DFT results

Formula  System  Theory  Remark  Result
single gas-phase pair of neutral Ne and Br atoms  ΔE = E_pair − ΣE_atom, lowest electronic state identified  scalar-relativistic PBE0  not checked against measurements  interaction energy at a separation of 0.15 Å 11562.3 eV; interaction energy at a separation of 0.2 Å 6732.1 eV; interaction energy at a separation of 0.25 Å 4283.2 eV; interaction energy at a separation of 0.3 Å 2814.2 eV; interaction energy at a separation of 0.35 Å 1912.8 eV; interaction energy at a separation of 0.4 Å 1342.4 eV
an isolated pair of neutral Sb atoms  lowest electronic state found, relative to the separate atoms  scalar-relativistic ωB97M-V  not checked against measurements  interaction energy at a separation of 2.4 Å -2.482 eV
single gas-phase pair of neutral Ga and Rb atoms  ΔE = E_pair − ΣE_atom, lowest electronic state identified  scalar-relativistic r²SCAN  not checked against measurements  interaction energy at a separation of 2 Å 3.400 eV; interaction energy at a separation of 2.2 Å 1.519 eV; interaction energy at a separation of 2.4 Å 0.500 eV; interaction energy at a separation of 2.6 Å -0.029 eV; interaction energy at a separation of 2.8 Å -0.270 eV
single gas-phase pair of neutral I and Os atoms  ΔE = E_pair − ΣE_atom, lowest electronic state identified  scalar-relativistic r²SCAN  not checked against measurements  interaction energy at a separation of 0.4 Å 8614.4 eV; interaction energy at a separation of 0.45 Å 5980.5 eV; interaction energy at a separation of 0.5 Å 4298.5 eV; interaction energy at a separation of 0.6 Å 2383.0 eV; interaction energy at a separation of 0.7 Å 1373.4 eV; interaction energy at a separation of 0.8 Å 815.0 eV
single gas-phase pair of neutral Be and Cs atoms  ΔE = E_pair − ΣE_atom, lowest electronic state identified  scalar-relativistic r²SCAN  not checked against measurements  interaction energy at a separation of 0.9 Å 86.45 eV; interaction energy at a separation of 1 Å 60.58 eV; interaction energy at a separation of 1.1 Å 42.68 eV; interaction energy at a separation of 1.2 Å 29.97 eV; interaction energy at a separation of 1.3 Å 20.98 eV; interaction energy at a separation of 1.4 Å 14.71 eV
single gas-phase pair of neutral Cr and Br atoms  ΔE = E_pair − ΣE_atom, lowest electronic state identified  scalar-relativistic PBE0  not checked against measurements  interaction energy at a separation of 1.2 Å 47.91 eV; interaction energy at a separation of 1.3 Å 30.59 eV; interaction energy at a separation of 1.4 Å 19.19 eV; interaction energy at a separation of 1.5 Å 11.42 eV; interaction energy at a separation of 1.6 Å 6.143 eV; interaction energy at a separation of 1.8 Å 0.189 eV
an isolated pair of neutral Ga and Ir atoms  lowest electronic state found, relative to the separate atoms  scalar-relativistic MP2  not checked against measurements; lacks spin-orbit coupling, which matters here; less sure, as one determinant describes the pair poorly  interaction energy at a separation of 2.2 Å -2.804 eV
an isolated pair of neutral Cr and Tl atoms  lowest electronic state found, relative to the separate atoms  scalar-relativistic Hartree-Fock  not checked against measurements; lacks spin-orbit coupling, which matters here  interaction energy at a separation of 1.6 Å 19.07 eV; interaction energy at a separation of 1.8 Å 8.993 eV; interaction energy at a separation of 2 Å 4.172 eV; interaction energy at a separation of 2.2 Å 1.838 eV; interaction energy at a separation of 2.4 Å 0.726 eV; interaction energy at a separation of 2.6 Å 0.217 eV
an isolated pair of neutral Ta and Tl atoms  lowest electronic state found, relative to the separate atoms  scalar-relativistic r²SCAN  not checked against measurements; lacks spin-orbit coupling, which matters here  interaction energy at a separation of 2 Å 4.201 eV; interaction energy at a separation of 2.2 Å 0.661 eV; interaction energy at a separation of 2.4 Å -0.886 eV; interaction energy at a separation of 2.6 Å -1.581 eV
single gas-phase pair of neutral K and Mo atoms  ΔE = E_pair − ΣE_atom, lowest electronic state identified  scalar-relativistic r²SCAN  not checked against measurements  interaction energy at a separation of 1.2 Å 54.81 eV; interaction energy at a separation of 1.3 Å 37.14 eV; interaction energy at a separation of 1.4 Å 25.43 eV; interaction energy at a separation of 1.5 Å 17.49 eV; interaction energy at a separation of 1.6 Å 12.03 eV; interaction energy at a separation of 1.8 Å 6.043 eV
single gas-phase pair of neutral Sb and Te atoms  ΔE = E_pair − ΣE_atom, lowest electronic state identified  scalar-relativistic ωB97M-V  not checked against measurements  interaction energy at a separation of 0.35 Å 9642.2 eV; interaction energy at a separation of 0.4 Å 6754.9 eV; interaction energy at a separation of 0.45 Å 4900.2 eV; interaction energy at a separation of 0.5 Å 3631.1 eV; interaction energy at a separation of 0.6 Å 2054.7 eV; interaction energy at a separation of 0.7 Å 1210.5 eV
single gas-phase pair of neutral Ne and Cd atoms  ΔE = E_pair − ΣE_atom, lowest electronic state identified  scalar-relativistic Hartree-Fock  not checked against measurements  interaction energy at a separation of 0.5 Å 956.5 eV; interaction energy at a separation of 0.6 Å 539.3 eV; interaction energy at a separation of 0.7 Å 322.5 eV; interaction energy at a separation of 0.8 Å 201.5 eV; interaction energy at a separation of 0.9 Å 131.0 eV; interaction energy at a separation of 1 Å 87.23 eV
single gas-phase pair of neutral Ge and As atoms  ΔE = E_pair − ΣE_atom, lowest electronic state identified  scalar-relativistic MP2  not checked against measurements  interaction energy at a separation of 0.7 Å 543.7 eV; interaction energy at a separation of 0.8 Å 304.3 eV; interaction energy at a separation of 0.9 Å 177.6 eV; interaction energy at a separation of 1 Å 107.9 eV; interaction energy at a separation of 1.1 Å 67.32 eV; interaction energy at a separation of 1.2 Å 42.31 eV
single gas-phase pair of neutral Cl and Sn atoms  ΔE = E_pair − ΣE_atom, lowest electronic state identified  scalar-relativistic ωB97M-V  not checked against measurements  interaction energy at a separation of 0.25 Å 8926.5 eV; interaction energy at a separation of 0.3 Å 5964.4 eV; interaction energy at a separation of 0.35 Å 4073.8 eV; interaction energy at a separation of 0.4 Å 2856.6 eV; interaction energy at a separation of 0.45 Å 2070.1 eV; interaction energy at a separation of 0.5 Å 1543.3 eV
single gas-phase pair of neutral Ar and Se atoms  ΔE = E_pair − ΣE_atom, lowest electronic state identified  scalar-relativistic ωB97M-V  not checked against measurements  interaction energy at a separation of 0.5 Å 1185.6 eV; interaction energy at a separation of 0.6 Å 656.9 eV; interaction energy at a separation of 0.7 Å 399.4 eV; interaction energy at a separation of 0.8 Å 259.6 eV; interaction energy at a separation of 0.9 Å 173.1 eV; interaction energy at a separation of 1 Å 115.6 eV
single gas-phase pair of neutral I and Lu atoms  ΔE = E_pair − ΣE_atom, lowest electronic state identified  scalar-relativistic r²SCAN  not checked against measurements  interaction energy at a separation of 0.4 Å 8216.6 eV; interaction energy at a separation of 0.45 Å 5646.1 eV; interaction energy at a separation of 0.5 Å 4005.4 eV; interaction energy at a separation of 0.6 Å 2170.7 eV; interaction energy at a separation of 0.7 Å 1237.5 eV; interaction energy at a separation of 0.8 Å 729.6 eV
single gas-phase pair of neutral Ti and Cr atoms  ΔE = E_pair − ΣE_atom, lowest electronic state identified  scalar-relativistic CCSD(T)  not checked against measurements  interaction energy at a separation of 0.6 Å 529.0 eV; interaction energy at a separation of 0.7 Å 283.3 eV; interaction energy at a separation of 0.8 Å 158.2 eV; interaction energy at a separation of 0.9 Å 91.22 eV; interaction energy at a separation of 1 Å 53.42 eV; interaction energy at a separation of 1.1 Å 30.69 eV
pair of neutral Ar atoms in vacuum  ΔE = E_pair − ΣE_atom, lowest electronic state identified  scalar-relativistic ωB97M-V  the same calculation in r2SCAN missed its lab check on noble gases' repulsion below 80 eV  interaction energy at a separation of 1.6 Å 15.79 eV; interaction energy at a separation of 1.8 Å 8.594 eV; interaction energy at a separation of 2 Å 4.506 eV; interaction energy at a separation of 2.2 Å 2.282 eV; interaction energy at a separation of 2.4 Å 1.115 eV; interaction energy at a separation of 2.6 Å 0.522 eV
pair of neutral Ti atoms in vacuum  ΔE = E_pair − ΣE_atom, lowest electronic state identified  scalar-relativistic ωB97M-V  not checked against measurements  interaction energy at a separation of 1.8 Å -0.014 eV
single gas-phase pair of neutral Li and Sc atoms  ΔE = E_pair − ΣE_atom, lowest electronic state identified  scalar-relativistic r²SCAN  not checked against measurements  interaction energy at a separation of 2.2 Å -0.313 eV; interaction energy at a separation of 2.4 Å -0.527 eV
an isolated pair of neutral Mn and Bi atoms  lowest electronic state found, relative to the separate atoms  scalar-relativistic r²SCAN  not checked against measurements; lacks spin-orbit coupling, which matters here  interaction energy at a separation of 1.6 Å 16.15 eV; interaction energy at a separation of 1.8 Å 6.242 eV; interaction energy at a separation of 2 Å 1.575 eV; interaction energy at a separation of 2.2 Å -0.391 eV; interaction energy at a separation of 2.4 Å -1.078 eV
single gas-phase pair of neutral Ti and Cd atoms  ΔE = E_pair − ΣE_atom, lowest electronic state identified  scalar-relativistic LDA  not checked against measurements  interaction energy at a separation of 0.7 Å 567.7 eV; interaction energy at a separation of 0.8 Å 336.8 eV; interaction energy at a separation of 0.9 Å 209.8 eV; interaction energy at a separation of 1 Å 135.1 eV; interaction energy at a separation of 1.1 Å 88.70 eV; interaction energy at a separation of 1.2 Å 58.80 eV
an isolated pair of neutral Cl and Hf atoms  lowest electronic state found, relative to the separate atoms  scalar-relativistic Hartree-Fock  not checked against measurements; lacks spin-orbit coupling, which matters here  interaction energy at a separation of 1 Å 134.8 eV; interaction energy at a separation of 1.1 Å 88.65 eV; interaction energy at a separation of 1.2 Å 59.42 eV; interaction energy at a separation of 1.3 Å 39.31 eV; interaction energy at a separation of 1.4 Å 25.35 eV; interaction energy at a separation of 1.5 Å 15.73 eV
single gas-phase pair of neutral Al and Kr atoms  ΔE = E_pair − ΣE_atom, lowest electronic state identified  scalar-relativistic r²SCAN  not checked against measurements  interaction energy at a separation of 1.1 Å 68.99 eV; interaction energy at a separation of 1.2 Å 48.47 eV; interaction energy at a separation of 1.3 Å 33.81 eV; interaction energy at a separation of 1.4 Å 23.47 eV; interaction energy at a separation of 1.5 Å 16.28 eV; interaction energy at a separation of 1.6 Å 11.33 eV
single gas-phase pair of neutral Se and Rh atoms  ΔE = E_pair − ΣE_atom, lowest electronic state identified  scalar-relativistic PBE0  not checked against measurements  interaction energy at a separation of 0.3 Å 9452.7 eV; interaction energy at a separation of 0.35 Å 6311.8 eV; interaction energy at a separation of 0.4 Å 4428.1 eV; interaction energy at a separation of 0.45 Å 3190.0 eV; interaction energy at a separation of 0.5 Å 2268.4 eV; interaction energy at a separation of 0.6 Å 1219.8 eV
an isolated pair of neutral Cr and Hg atoms  lowest electronic state found, relative to the separate atoms  scalar-relativistic ωB97M-V  not checked against measurements  interaction energy at a separation of 0.3 Å 10600.5 eV; interaction energy at a separation of 0.35 Å 7054.0 eV; interaction energy at a separation of 0.4 Å 4804.5 eV; interaction energy at a separation of 0.45 Å 3382.4 eV; interaction energy at a separation of 0.5 Å 2451.1 eV; interaction energy at a separation of 0.6 Å 1347.0 eV
an isolated pair of neutral Ga and Tl atoms  lowest electronic state found, relative to the separate atoms  scalar-relativistic LDA  not checked against measurements  interaction energy at a separation of 0.35 Å 8685.3 eV; interaction energy at a separation of 0.4 Å 5969.5 eV; interaction energy at a separation of 0.45 Å 4220.2 eV; interaction energy at a separation of 0.5 Å 3020.3 eV; interaction energy at a separation of 0.6 Å 1588.5 eV; interaction energy at a separation of 0.7 Å 893.4 eV
single gas-phase pair of neutral Os and Pt atoms  ΔE = E_pair − ΣE_atom, lowest electronic state identified  scalar-relativistic r²SCAN  not checked against measurements; lacks spin-orbit coupling, which matters here  interaction energy at a separation of 1.8 Å 1.533 eV; interaction energy at a separation of 2 Å -2.845 eV; interaction energy at a separation of 2.2 Å -3.967 eV
single gas-phase pair of neutral Cs and Pt atoms  ΔE = E_pair − ΣE_atom, lowest electronic state identified  scalar-relativistic MP2  not checked against measurements  interaction energy at a separation of 0.45 Å 6290.2 eV; interaction energy at a separation of 0.5 Å 4552.7 eV; interaction energy at a separation of 0.6 Å 2545.5 eV; interaction energy at a separation of 0.7 Å 1471.6 eV; interaction energy at a separation of 1 Å 347.7 eV; interaction energy at a separation of 1.1 Å 219.0 eV
an isolated pair of neutral Ta and W atoms  lowest electronic state found, relative to the separate atoms  scalar-relativistic PBE0  not checked against measurements; lacks spin-orbit coupling, which matters here  interaction energy at a separation of 1.1 Å 153.1 eV; interaction energy at a separation of 1.2 Å 90.61 eV; interaction energy at a separation of 1.3 Å 52.58 eV; interaction energy at a separation of 1.4 Å 29.28 eV; interaction energy at a separation of 1.5 Å 15.15 eV; interaction energy at a separation of 1.6 Å 6.824 eV
single gas-phase pair of neutral Mg and La atoms  ΔE = E_pair − ΣE_atom, lowest electronic state identified  scalar-relativistic r²SCAN  not checked against measurements  interaction energy at a separation of 0.25 Å 7184.5 eV; interaction energy at a separation of 0.3 Å 4776.6 eV; interaction energy at a separation of 0.35 Å 3280.5 eV; interaction energy at a separation of 0.4 Å 2299.4 eV; interaction energy at a separation of 0.45 Å 1658.2 eV; interaction energy at a separation of 0.5 Å 1232.0 eV
an isolated pair of neutral Co and Zn atoms  lowest electronic state found, relative to the separate atoms  scalar-relativistic ωB97M-V  not checked against measurements  interaction energy at a separation of 1.2 Å 35.98 eV; interaction energy at a separation of 1.3 Å 23.21 eV; interaction energy at a separation of 1.4 Å 15.16 eV; interaction energy at a separation of 1.5 Å 9.802 eV; interaction energy at a separation of 1.6 Å 6.275 eV; interaction energy at a separation of 1.8 Å 2.436 eV